First-principles data

Task: estimate the DFT-r2SCAN result for tetragonal NaDyO₂ (I4₁/amd).
Answer: effective mass of holes in the a–b plane 0.66 mₑ

Task: estimate the r²SCAN+rVV10 result for monoclinic C₃H₉SBr (P2₁/m).
Answer: m*_h (9° off [101̄]) 6.2 mₑ, hole mass along the b-axis 6.2 mₑ and m*_h (3° off [101]) 8.5 mₑ

Q: What does r²SCAN+rVV10 give for Tl2SnS3 (C2/m)?
A: The effective mass of holes at 7° to the a-axis is 0.19 mₑ, the hole mass along the b-axis is 0.51 mₑ and the hole mass 7° off the ab-plane normal is 0.87 mₑ.

Q: What does r²SCAN+U+rVV10 give for monoclinic InTi₂Cl₈ (C2/m)?
A: The valence-band hole effective mass at an angle of 10° to c is 11 mₑ and the hole effective mass at 10° from the a* axis is 43 mₑ.

Task: estimate the DFT-r2SCAN result for Li6Ir2O7 (P-1).
Answer: m*_h (14° off [101̄]) 2.6 mₑ, m*_h (14° off [111]) 4.2 mₑ and hole effective mass at 21° from the normal to the ac plane 8.9 mₑ

Task: estimate the r²SCAN+U+rVV10 result for Cs2Mn3Cl8 (C2/m).
Answer: c-axis hole mass m_h,c 6.2 mₑ

Task: estimate the r²SCAN+rVV10 result for monoclinic KBrCl (C2/m).
Answer: hole mass along the b-axis 1.3 mₑ and effective mass of holes at 11° to the a-axis 8.5 mₑ

Task: estimate the r²SCAN+rVV10 result for monoclinic Cs₂Li₂ThTe₄ (C2/m).
Answer: hole mass along the b-axis 1.0 mₑ, effective mass of holes at 2° to the a-axis 1.1 mₑ and hole mass 2° off the ab-plane normal 6.2 mₑ